Task: estimate the r²SCAN result for an O–O defect pair (Oᵢ–O_C) in 4H-silicon carbide (P6₃mc, no. 186) (in its lowest form at each charge) (remark: not checked against measurements).
Answer: algebraically smallest eigenvalue of P_ij, the elastic dipole tensor, in the +2 charge state with E_F at the valence-band edge (positive if the crystal expands) -9.6 eV, intermediate principal value of the elastic dipole tensor (positive = expansive) for charge state +2, Fermi level at the VBM 7.5 eV and largest eigenvalue of the defect force-dipole tensor at charge +2, with the Fermi level at the valence band edge (positive when the defect expands the lattice) 40.6 eV

Task: estimate the HSE06 on r²SCAN geometries result for an O atom (bonded to 4 In; 3.93 Å from the defect) at interstitial H (charge -1; as H on metal; nearest metals Zn at 1.7 Å, Zn at 1.8 Å, In at 2.4 Å, In at 3.2 Å and Ga at 3.2 Å) in amorphous mixed oxide of indium, gallium and zinc in the atomic proportions 4:2:3 (remark: such values missed their lab check; a learned potential made the glass; usually not the lowest form at this charge; includes a lasting rearrangement of the glass).
Answer: ¹⁷O C_Q 1.97 MHz